monoclinic TiSnSSe$_{3}$ in Cm, no. 8, +1% biaxial strain in the (100) plane; r2SCAN; DOS near E$_{F}$ (about ±0.2 eV): 0.262 states/eV per atom
tetragonal ordered FeSn$_{0.5}$Si$_{0.5}$ in P4/mmm, no. 123, on the lattice of Fe2GaSi; WC; DOS near E$_{F}$ (about ±0.2 eV): 0.359 states/eV per atom; average v$_{F}$: 3.045 10⁵ m/s
trigonal HfCo$_{2}$P$_{2}$ in P$\bar{3}$m1, no. 164; rMS-RPBEl; DOS near E$_{F}$ (about ±0.2 eV): 0.785 states/eV per atom
AlMo5 in Cmmm, -1.5% biaxial strain in the (010) plane; PBEsol; DOS near E$_{F}$ (about ±0.2 eV): 0.727 states/eV per atom; E(ε) − E(0): 6.588 meV per atom; average of the two in-plane principal stresses (tension taken as positive): -4.829 GPa
tetragonal Co$_{2}$TaAl in P4/mmm, no. 123; r2SCAN; DOS near E$_{F}$ (about ±0.2 eV): 0.647 states/eV per atom; average v$_{F}$: 4.127 10⁵ m/s; G$_{Hill}$: 103.9 GPa; polycrystalline Young's modulus (Hill): 269.1 GPa; C$_{11}$: 343.6 GPa; C$_{12}$: 156.7 GPa
orthorhombic Nb$_{4}$Au in Fmmm, no. 69, -1.2% uniaxial strain along [001]; r2SCAN; DOS near E$_{F}$ (about ±0.2 eV): 0.896 states/eV per atom; E(ε) − E(0): 1.024 meV per atom; σ (uniaxial, tension positive): -1.610 GPa
cubic LuPt$_{7}$ in Fm$\bar{3}$m, no. 225; MVS (remark: doubtful); DOS near E$_{F}$ (about ±0.2 eV): 0.914 states/eV per atom
orthorhombic Ta$_{7}$In in Cmmm, no. 65, at 6 GPa; PBEsol; DOS near E$_{F}$ (about ±0.2 eV): 0.749 states/eV per atom
tetragonal MnAl$_{2}$B$_{2}$ in P4/mbm, no. 127; MGGAC; DOS near E$_{F}$ (about ±0.2 eV): 0.333 states/eV per atom; spin polarization around the Fermi energy: -50.11 %; max. atomic spin moment m$_{s}$: 2.506 Bohr magnetons
trigonal Y$_{2}$Ni$_{4}$In$_{3}$ in P$\bar{3}$m1, no. 164; PBEsol; DOS near E$_{F}$ (about ±0.2 eV): 0.641 states/eV per atom
Gd2BiO2 in I4/mmm, -1% biaxial strain in the (001) plane; PBEsol; DOS near E$_{F}$ (about ±0.2 eV): 0.137 states/eV per atom; spin polarization around the Fermi energy: -11.32 %; max. atomic spin moment m$_{s}$: 6.827 Bohr magnetons; E(ε) − E(0): 2.226 meV per atom; average of the two in-plane principal stresses (tension taken as positive): -1.788 GPa
monoclinic Fe$_{9}$Ge in C2/m, no. 12, spins ferromagnetic; PBEsol (remark: doubtful); DOS near E$_{F}$ (about ±0.2 eV): 0.906 states/eV per atom